Calculated properties

1. Al(N(CH3)2)(Cp)_ads → Al(Cp)_ads + N(CH3)2_ads on RuAl(110) (Al/Ru termination, Cp = cyclopentadienyl): rev-vdW-DF2 (remark: the saddle has no imaginary mode on a rigid slab; a much lower path may exist) breaking Al-N bond distance at the TS 2.37 Å, net adsorbate charge at the transition state from Bader analysis 0.06 e, ΔZPE‡ (forward) -0.08 eV